{"formula": "monoclinic potassium yttrium tungstate", "case": "(001) facet, top layer O, then O and O", "xc": "r2SCAN meta-GGA", "outer atoms move out from slab middle (O) [Å]": 0.29}
{"formula": "cubic Y3Au3Sb4", "sg": "I-43d", "case": "(110) facet, top layer half a layer of Sb, then YAu", "xc": "r2SCAN meta-GGA", "outer atoms move out from slab middle (Sb) [Å]": 0.09}
{"formula": "orthorhombic TlCdBr3", "sg": "Pnma", "case": "(101) facet, top layer Br, then Tl", "xc": "r2SCAN+rVV10", "outer atoms move out from slab middle (Br) [Å]": -0.05}
{"formula": "triclinic CuSeO4·5H2O", "sg": "P-1", "case": "(01-1) facet, top layer O (out of O2H), then H, OH, OH (out of O2H) and OH", "xc": "r2SCAN+rVV10", "outer atoms move out from slab middle (O) [Å]": -0.13}
{"formula": "Ca2Pd2In", "sg": "C2/c", "case": "(110) surface, ending in half a plane of Ca over Pd", "xc": "r2SCAN meta-GGA", "outer atoms move out from slab middle (Ca) [Å]": -0.27}
{"formula": "monoclinic CoNi5", "sg": "C2/m", "case": "(001) facet, top layer half a layer of Ni, then Ni, Ni and Co", "xc": "r2SCAN meta-GGA", "outer atoms move out from slab middle (Ni) [Å]": -0.13}
{"formula": "orthorhombic CuFeO(PO4)", "sg": "Pnma", "case": "(001) facet, top layer 2 O, then Fe", "xc": "r2SCAN+U", "outer atoms move out from slab middle (O) [Å]": 0.04}
{"formula": "Ba4O3", "sg": "R-3m", "case": "(01-12) surface, ending in Ba over half a plane of O, Ba and O", "xc": "r2SCAN+rVV10", "outer atoms move out from slab middle (Ba) [Å]": 0.31}